[harmonic transition-state theory on rev-vdW-DF2] reaction Ru(Me-amd)* + H* → Ru* + HMe-amd* on Ru(0001), HMe-amd: N,N'-dimethylacetamidine, Me-amd: N,N'-dimethylacetamidinate (remark: this method missed its lab check on barriers; the saddle is only one stage's, and another may be higher; DFT didn't follow the whole path): log10(k_f/s⁻¹) at 200 °C, per site at unit coverages = -1.7, log10(k_f/s⁻¹) at 300 °C, per site at unit coverages = 0.9, log10(k_f/s⁻¹) at 400 °C, per site at unit coverages = 2.7, log10(k_rev/s⁻¹) at 300 °C, per site at unit coverages = 3.6
[HSE06] CO on Se's site in free-standing monolayer 2H-MoSe2 (remark: such values missed their lab check): (+/0) CTL above the VBM = -0.08 eV, (+/0) CTL below the CBM = 2.06 eV, vacuum-referenced (+1/0) charge transition level = -5.81 eV, (0/−) CTL above the VBM = 1.18 eV, (0/−) CTL below the CBM = 0.79 eV, vacuum-referenced (0/-1) charge transition level = -4.54 eV
[r2SCAN+rVV10] clean Si(001)-2×1, with its top layer of Ge, reaction Te (adatom) + Ge (top layer) → Te (top layer) + Ge (adatom) (incorporation of an adatom), 2.36 nm² cell (remark: its k-points omit Γ, so the gap may be too wide): calculated gap of the thin slab with its surface states (with Te as an adatom) = 0.81 eV
[LDA] wurtzite Al0.67Sc0.33N doped with 8.33% Y on the cation sites, (0001) film at -1% biaxial strain, one quasi-random Al28Sc16Y4N48 cell, single domain (remark: not checked against measurements): piezoelectric stress coefficient e33 = 2.58 C m⁻², piezoelectric stress coefficient e31 = -0.78 C m⁻², piezoelectric stress coefficient e15 = -0.37 C m⁻², effective thin-film piezoelectric coefficient e31,f = -2.60 C m⁻²
[PBE0-D3(BJ) on r2SCAN+rVV10 geometries] amorphous Si4O5N2, one HF molecule, at one cell's bottleneck, centred 1.86 Å from the nearest atom of the undisturbed glass, closest contact H to O 1.43 Å (remark: not checked against measurements; a learned potential made the glass; for the intact gas, which may also react with the glass; the gas reacts beyond the saddle): bottleneck energy of the easiest permeation path through the glass, relative to the permeant in vacuum = 0.35 eV, E_TS − E_min for diffusion (TS: highest point of the easiest path through the glass, min: lowest-energy site) = 0.82 eV
[rev-vdW-DF2] dissociation of adsorbed AlCl2I into AlClI* and Cl* on Al-terminated Al3Ti(110) (remark: this method missed its lab check): activation energy (E_a) relative to the adsorbed reactant state = 0.20 eV, apparent activation barrier, referenced to the gas-phase reactant = -2.00 eV
[CCSD(T)//PBE0-D3(BJ)] gas-phase reaction ZnMe(StBu) → ZnMe(SH) + Me2C=CH2 (remark: not checked against measurements): ΔrH(298 K) = 67.4 kJ mol⁻¹
[LC-ωPBE-D3(BJ)/SMD//B3LYP-D4] Si-O bond breaking by acid hydrolysis (H3O⁺, aqueous) in the Si(OH)3-OSi(OH)3 cluster model of SiO2, 3 further explicit waters, etchant at 1 mol/L, an alternative to the lowest path found, associative path (remark: this method missed its lab check; probably too high, as the hydronium must stay beside the bond): Gibbs free energy of activation ΔG‡ at 25 °C for the greatest climb from the reactants or any previously reached minimum = 92.2 kJ mol⁻¹
[HSE06 on r2SCAN geometries] a-InGaZnO (In:Ga:Zn = 2:1:1), O atom (bonded to 2 In and 1 Ga; 1.77 Å from the defect) at interstitial H (charge -1; as a hydroxyl; nearest metals In at 2.5 Å, Zn at 2.5 Å, In at 2.6 Å, In at 2.6 Å and Zn at 2.7 Å) (remark: such values missed their lab check; a learned potential made the glass; metals trap two of the electrons, and in HSE06 such forms are almost never as stable as charge +1): ¹⁷O QCC (C_Q) = 4.45 MHz
[r2SCAN (VASP)] Ge (Fd-3m), P on Ge's site at the intrinsic stacking fault on (111), charge +1 (remark: not checked against measurements): ΔE_seg (site adjacent to the fault plane, nearest position, negative = segregation favored) = -0.024 eV
[HSE06] an O vacancy with added 2 Cl near the interface of amorphous SiO2 on amorphous InGaZnO4, 0.8 Å into the amorphous InGaZnO4 from interface 1 (remark: one site in one model; a metastable level; includes a wider rearrangement of the stack; its depth differs with its charge; this method missed its lab check): (+2/+1) charge transition level above the VBM of amorphous InGaZnO4 = 1.22 eV
[rev-vdW-DF2] Cu_Ni substitutional defect in the first atomic layer of the Ni-terminated δ-Ni2Si(100) surface, axes b < a < c: vertical offset of Cu above the highest atoms of the clean substrate = 0.07 angstrom, Cu offset from the lattice site = 0.08 angstrom, r(Cu–nearest Si) = 2.37 angstrom, r(Cu–nearest Ni) = 2.49 angstrom, Cu Bader charge = -0.01 e, maximum displacement of the host atoms = 0.09 angstrom
[PBEsol] Pca2₁ Hf0.5Zr0.5O2 with 12.5% Cr on cation sites, compensated by vacancies on 3.12% of O sites, stress-free, one quasi-random Hf14Zr14Cr4O62 cell, single domain, axis 1 the long one and 3 along the polarization as counted from fluorite (remark: not checked against measurements): elastic tensor component C11 = 308 GPa, elastic tensor component C22 = 355 GPa, elastic tensor component C33 = 334 GPa, elastic tensor component C23 = 120 GPa, elastic tensor component C13 = 97 GPa, elastic tensor component C12 = 131 GPa
[r2SCAN+rVV10//rev-vdW-DF2] dissociation of adsorbed SiCl2I into SiClI* and Cl* on Si-terminated CoSi2(111) (remark: not checked against measurements): energy change of the surface reaction, each species adsorbed on its own = -0.14 eV
[HSE06] fluorite CaF2, hydrogen in an interstitial position, in its lowest form at each charge (remark: not checked against measurements): change in defect formation energy at -1.5% volumetric strain under hydrostatic deformation, charge state -1, Fermi level at the VBM = 68 meV, change in defect formation energy at +1.5% volumetric strain under hydrostatic deformation, charge state -1, Fermi level at the VBM = -67 meV, change in defect formation energy at -2% biaxial strain in the (001) plane, most favorable orientation, charge state -1, Fermi level at the VBM = 56 meV, change in defect formation energy at +2% biaxial strain in the (001) plane, most favorable orientation, charge state -1, Fermi level at the VBM = -260 meV, ΔE_form (-1% strain, uniaxial stress ∥ [110], q = -1, E_F at VBM, most stable orientation) = 10 meV, ΔE_form (+1% strain, uniaxial stress ∥ [110], q = -1, E_F at VBM, most stable orientation) = -31 meV
[CCSD(T)//ωB97X-D3(BJ)] gaseous TaMe3, name: trimethyltantalum (remark: not checked against measurements; a ground state's spin is unsure; spin-contaminated): EA_v = 0.22 eV